Computed values

- tetragonal Y2PtCu4Ga3 (P-4m2, no. 115), Ga_Y⁰, 30 atoms/cell: hybrid DFT (HSE06) DOS within ~0.4 eV of EF 0.383 states/eV per atom
- orthorhombic Ti5Ni6Al (Immm, no. 71), (001) surface plane, slab thickness = 12.0 Å: DFT (PBEsol) workfunction 4.07 eV
- tetragonal CaIrFeGe2 (I-4m2, no. 119), (100) surface plane, slab thickness = 8.1 Å: DFT (PBEsol) mean distance to the closest neighbouring atom 2.506 Å, z_max − z_min of the slab's atomic positions 6.664 Å, shortest interatomic distance d_min 2.367 Å
- In4Al4As5Sb3 (Cm): DFT (PBEsol) ΔHf -0.19 eV atom⁻¹
- Nb2O2F3 (C2/c), (001) surface, 13.4 Å film: r²SCAN+rVV10 workfunction 4.08 eV
- trigonal RuNi3Cu2 (P3m1, no. 156), (11-20) surface plane, slab thickness = 7.6 Å: HISS DOS within ~0.2 eV of EF 0.315 states/eV per atom, spin polarisation near the Fermi level -9.44 %, maximum spin magnetic moment on a single atom 1.726 μB
- trigonal MgYAlGe2 (P3m1, no. 156): DFT (LDA) DOS within ~0.4 eV of EF 0.179 states/eV per atom
- HfMoSi4 (P4/mmm): MACE-MPA-0 (machine-learned potential) V/N 14.4 Å³/atom